Computed values

Ca3ZnZr2Ti2O12 (P42/n); r²SCAN; bulk elastic modulus: 186 GPa
ZnGaAlTiN4 (Pc); r²SCAN; calculated direct band gap: 3.54 eV
ScRh3(110)/cubic ZnS(110); r²SCAN+rVV10; shortest film–substrate distance: 2.20 Å; interface dipole (ID): -0.355 eV
Y(0001) coating on Sc2O3(110); r²SCAN+rVV10; vertical distance across the interface: 1.81 Å
Pm-3m YZn(100) on Pm-3m SrTiO3(100); r²SCAN+rVV10 with HSE06 band edges (remark: this method failed a lab check: a barrier's change between two metals on one substrate); n-type Schottky barrier height: 0.0777 eV; p-type Schottky barrier height: 3.26 eV
RbH(100) with a PbS(100) overlayer; r²SCAN+rVV10 with HSE06 band edges; valence band offset ΔEv (positive if lower in RbH): 1.74 eV; conduction band offset ΔEc (positive if lower in RbH): -1.72 eV
ditantalum silicide (P63/mmc); r²SCAN; theoretical density: 12.92 g/cm^3; energy relative to competing phases: 518 meV/atom; cohesive energy Ec: 6.95 eV/atom; electronic density of states at the Fermi level N(EF): 0.81 per eV per atom [experimental value: Ta2Si (I4/mcm): density = 13.54 g/cm³ (X-ray)]
hexagonal La(0001)/BeO(11-20); r²SCAN+rVV10; shortest film–substrate distance: 2.49 Å; interface dipole (ID): 0.413 eV